ErCsTe$_2$ (space group R-3m, No. 166); PBEsol, with HSE06's band energies (remark: not converged); c-axis hole mobility (tetragonal, trigonal or hexagonal crystal): 11 cm² V⁻¹ s⁻¹